Simulation summary

amorphous In-Ga-Zn oxide (In:Ga:Zn = 1:4:1), O atom (bonded to 2 Ga and 1 Zn; 3.05 Å from the defect) at interstitial H (charge -1; as a hydroxyl; nearest metals Ga at 2.4 Å, Ga at 2.5 Å, Ga at 2.9 Å, In at 3.1 Å and Ga at 3.3 Å) by DFT-r2SCAN (remark: not checked against measurements; a learned potential made the glass; metals trap two of the electrons, and in HSE06 such forms are almost never as stable as charge +1; without the cell's charged background, about 0.2 eV higher per unit of positive charge; with the core hole its sign may differ) -> O 1s binding energy shift without final-state effects, relative to the O average in the defect-free film -0.21 eV, O 1s binding energy shift in the initial-state approximation, relative to the same atom without the defect -0.22 eV
polar o-phase (Pca21) Hf0.5Zr0.5O2 (111) film with 5 layers of metal ions and vacuum on both sides, polarization along the c axis, alternating Hf/Zr layers, OH⁻ added to the positive side and H⁺ to the negative side, 1 of each per 45 Å² surface cell by r²SCAN+rVV10 (remark: not checked against measurements) -> E_surf (mean of both faces, relative to the crystal and free H2O at 0 K) 1.22 J/m², energy above the monoclinic bulk (space group P21/c), with H2O referenced to the free molecule at 0 K 385.6 meV per cation, parent-crystal ΔE vs. bulk monoclinic (P21/c) 38.7 meV per cation, H2O uptake energy of the bare film, normalised to the number of charge pairs placed on its faces (negative if favourable) -2.481 eV
non-polar orthorhombic (Pbcn) HfO2 with Si on 12.5% of the cation sites, with the dopants filling adjacent cation planes in turn, normal to the polar phase's a axis, variable-cell relaxation to zero stress, Hf28Si4O64 supercell by r²SCAN+rVV10 -> mean Bader charge on Si atoms 3.31 e, mean Bader charge on Hf atoms 2.74 e, mean Bader charge on O atoms -1.40 e
fourth transition state in the aqueous cleavage of the Si-O bond of SiF3-OSi(NH2)3 (a cluster model of silicon oxynitride) by F⁻, 3 further explicit waters, etchant at 1 mol/L, associative path; at this point: Si-O breaks by ωB97M-V/SMD//B3LYP-D4 -> Si(central)–O(leaving) Wiberg index 0.07, IAO charge on the central Si atom 2.02 e, partial charge on the leaving oxygen from intrinsic atomic orbital analysis -1.04 e
HfO2(-111) (monoclinic, clean surface), one impact of a neutral 50 eV Ar atom, projectile launched perpendicular to the surface, aimed to miss oxygen 1.0 Å deep by 0.83 Å and hafnium 1.5 Å deep by 1.46 Å, 0 K substrate, depths taken from the highest host atom, negative above it by r²SCAN molecular dynamics (remark: one trajectory, not a mean) -> projectile depth position (t = 26.5 fs) 0.69 Å, projectile depth position (t = 31.8 fs) 0.97 Å, projectile depth position (t = 93.7 fs) 2.69 Å, projectile depth position (t = 214.4 fs) 1.00 Å, projectile depth position (t = 279.7 fs) -0.44 Å, projectile depth position (t = 339.9 fs) -2.82 Å
the gas-phase dissociation BMe(OtBu)⁺ → B(OtBu)⁺ (as loosely held pieces) + CH3 by ωB97M-V//ωB97X-D3(BJ) (remark: not checked against measurements) -> reaction energy for dissociation at 0 K 5.36 eV
gaseous MoMeF3, name: trifluoro(methyl)molybdenum by ωB97X-D3(BJ) -> distance between the molybdenum and carbon atoms 2.074 Å, centre-to-ligand Mo–F distance 1.854 Å, C-Mo-F bond angle (min.) 99 degrees, max. bond angle C-Mo-F 100 degrees, angle F-Mo-F 117 degrees
amorphous mixed oxide of indium, gallium and zinc in the atomic proportions 1:3:2, O atom (bonded to 1 In, 1 Ga and 1 Zn; 2.73 Å from the defect) at interstitial H (charge -1; as a hydroxyl; nearest metals Ga at 2.3 Å, Zn at 2.6 Å, Ga at 2.7 Å, Zn at 2.9 Å and Zn at 3.3 Å) by LAK on r²SCAN geometries (remark: such values missed their lab check; a learned potential made the glass; metals trap two of the electrons, and in HSE06 such forms are almost never as stable as charge +1) -> ¹⁷O quadrupole coupling C_Q (eQV_zz/h) 3.78 MHz